ScAgLiAl (F-43m) was studied in r2SCAN, where its volume equals 16.8 Å³ per atom.
Within DD-RSH-CAM, C7H3ClN2O2 (P-1) (uniaxially strained by -1.6% along [010]) is found to have a calculated band gap of 5.79 eV.
zirconium ditelluride (P6_3mc) (uniaxially strained by +2.4% along [11-20]) was studied in r²SCAN+D3(BJ), where its density of states within about 0.2 eV of the Fermi level equals 0.229 states/eV per atom, its energy relative to the unstrained cell equals 3.725 meV/atom and its uniaxial stress, positive in tension equals 1.598 GPa.
Hf2ZrSiC4 (P3m1) (P3m1 order with 30% unlike pairs) was studied in r2SCAN, where its volume equals 14.6 Å³ per atom.
Within PBEsol, Ta4C3P (R-3m) is found to have an elastic constant C33 of 454.4 GPa, an elastic constant C44 of 116.0 GPa, a Poisson's ratio (Hill average) of 0.294, a longitudinal speed of sound in a polycrystal of 5.904 km/s, a transverse speed of sound in a polycrystal of 3.188 km/s and an elastic Debye temperature of 460.9 K.
Within Stillinger-Weber (force field), Hg3Zn3Se4Te2 (P3m1) ((0001) in-plane biaxial strain of +2%) is found to have an energy relative to the unstrained cell of 6.099 meV/atom and a mean in-plane stress, positive in tension of 1.776 GPa.
Within PBEsol, BaPd2Cd (Pmmn) (remark: without LO-TO splitting) is found to have a highest zone-center phonon of 205 cm⁻¹.
La4CoAg2 (C2/m) (at 4 GPa) was studied in PBEsol, where its lattice constant a equals 11.28 Å, its lattice constant b equals 5.043 Å, its lattice constant c equals 6.257 Å, its density equals 8.282 g/cm³, its mean distance to the nearest neighbour equals 2.658 Å and its shortest distance from Co to its first shell of neighbours equals 2.521 Å.
TiMn4Mo (F-43m) was studied in r2SCAN, where its shear modulus (Hill average) equals 79.57 GPa, its Young's modulus (Hill average) equals 217.1 GPa, its elastic constant C11 equals 329.0 GPa, its elastic constant C12 equals 235.9 GPa, its elastic constant C44 equals 114.0 GPa and its Poisson's ratio (Hill average) equals 0.364.
Within MACE-MPA-0+D3(BJ) (machine-learned potential), LaScH2ClI3 (P3m1) is found to have a formation energy of -1.52 eV per atom.
Within r2SCAN, Pb5S2SeTe2 (I4mm) is found to have a volume of 31.3 Å³ per atom.
Within r2SCAN, Mg2ZrTiPt4Bi4 (I-4) (on the lattice of Mg2ZrTiNi4Bi4) is found to have a mean distance to the nearest neighbour of 2.638 Å and a mean distance from the Pt site to its 8 nearest neighbours of 2.671 Å.
Within PBEsol, In2Ti2O7 (C2/m) ((001) in-plane biaxial strain of +1%) is found to have an energy relative to the unstrained cell of 1.552 meV/atom and a mean in-plane stress, positive in tension of 1.985 GPa.
double perovskite BYNO was studied in PBEsol (remark: doubtful), where its electron effective mass equals 0.65 electron masses.
Within AM05, wolframite indium niobate ((001) in-plane biaxial strain of +2%, no out-of-plane cell relaxation) is found to have an electron effective mass of 1.03 electron masses.
Au2N4TeSe (P-1) (P-1 order with 67% unlike pairs) was studied in PET-OMat-S+D3(BJ) (machine-learned potential) (remark: doubtful: it relaxed to a cell whose proportions differ from the given one's by over 8%), where its energy relative to the P1 order equals -2.103 meV/atom.